Simulation summary

Crystal & Symmetry & System & Method & Remark & WF [eV] \\
\hline
Hf2ZrC2N & P-3m1 & (10-10) surface, 5.6 Å film & TASK & - & 4.08 \\
ordered W₀.₇₅Mo₀.₂₅C & P6̄m2, No. 187 & (112̄0) facet, 7.2 Å film & optPBE-vdW & - & 4.82 \\
Ti₃FeIr₂ & P4/mmm, No. 123 & (101) facet, 5.6 Å film & r2SCAN & - & 3.76 \\
rock-salt PbPo & - & (110) facet, 7.0 Å film & r²SCAN+rVV10 & - & 4.45 \\
PdAg₄Sn & - & (100) thin film, about 9 Å thick (on the ordered crystal's own axes) & TM & doubtful & 4.27 \\
AuIn₈Bi₂ & - & (100) thin film, about 8 Å thick (on the ordered crystal's own axes), with Ga for the outermost In & LDA & - & 4.18 \\
YS & - & (001) thin film, about 11 Å thick, with Lu for the outermost Y & HSE06 & doubtful: this k-mesh is coarse for a metal & 2.11 \\
Nb3TiC2Ge2 & P3m1 & (11-20) surface, 7.9 Å film & r2SCAN & - & 3.94 \\
SrRuZnP & P4/nmm & (101) surface, 11.1 Å film & r²SCAN+D3(BJ)-ATM & - & 3.58 \\
MgAlB₄ & P6/mmm, No. 191 & (112̄0) facet, 6.1 Å film & PBEsol & - & 4.65 \\
BaNi₃ & R3̄m, No. 166 & (112̄0) facet, 6.1 Å film & LDA & - & 2.59 \\
MnAl₃ & - & (100) thin film, about 9 Å thick, with In for the outermost Al & LDA & doubtful & 4.25 \\
WB & - & (100) thin film, about 10 Å thick, with Mo for the outermost W & HSE06 & - & 4.43 \\
AsP₃ & - & lead at the arsenic position in a sheet, 1 in 12 & LDA & doubtful & 5.38 \\
Ag4Al5 & P-1 & (010) surface, 8.5 Å film & HSE06 & - & 4.16 \\
Ta₈Pd & I4/mmm, No. 139 & (100) facet, 14.4 Å film & r2SCAN & - & 3.93 \\
BaCa2Mg & - & (110) film, about 12 Å thick (on the ordered crystal's own axes), with La for the outermost Ca & r2SCAN & - & 2.71 \\
Y₄AgAl₃ & P4/mmm, No. 123 & (110) facet, 5.0 Å film & PBEsol & - & 3.13 \\
Pd₄Au₄Bi & - & (100) thin film, about 9 Å thick (on the ordered crystal's own axes) & HISS & - & 4.60 \\
Fe₅Co₃ & I4/mmm, No. 139 & (100) facet, 4.0 Å film & PBEsol+SOC & - & 4.82 \\
Pt₈Te & I4/mmm, No. 139 & (001) facet, 7.9 Å film & mBEEF & - & 5.56 \\
MgScZr₂ & Pmm2, No. 25 & (110) facet, 10.3 Å film & r2SCAN & - & 3.85 \\
WCr & Pm3̄m, No. 221 & (110) facet, 8.5 Å film & LDA & - & 5.12 \\
CrTiHfN3 & P3m1 & (11-20) surface, 7.7 Å film & HSE06 & not the ground state; doubtful: the cells may be in different spin or electronic states, so their differences needn't come from the stated change & 3.47 \\
MoCoNi₂ & I4/mmm, No. 139 & (100) facet, 8.7 Å film & r2SCAN & - & 4.72 \\
Ca₃Ir₂B & C2/c, No. 15 & (110) facet, 12.2 Å film & PBEsol & - & 2.97 \\
CoWP2 & P63/mmc & (11-20) surface, 8.2 Å film & optB86b-vdW & - & 5.07 \\
PtIn₅ & I4/mcm, No. 140 & (110) facet, 10.5 Å film & HSE06 & - & 4.01 \\
InSiS₃ & - & neutral indium-site vacancy in a sheet, 30-atom cell & LDA & doubtful & 5.69 \\
Mo2GaC MAX phase & P63/mmc & (10-10) surface, 13.1 Å film & HISS & - & 3.99 \\
W₂ReS₅Se & Cm, No. 8 & atomically thin sheet, 1 layer & SOGGA & doubtful & 4.14 \\
ScHfIrPd & F4̄3m, No. 216 & (110) facet, 9.2 Å film & HISS+SOC & - & 3.92 \\